rutile tin dioxide (P42/mnm), Ca on the Sn site, charge -1, spin 1/2, about Cs symmetry, nucleus: Sn with 6 O at 2.06 to 2.08 Å, 3.58 Å from the atom with the most spin by DD-PBE0 on HSE06 geometries (remark: the isotropic part lacks core polarization) -> ¹¹⁹Sn isotropic hyperfine parameter 12.0 MHz, anisotropic part (A∥ − a)/2 of the ¹¹⁹Sn hyperfine interaction -0.49 MHz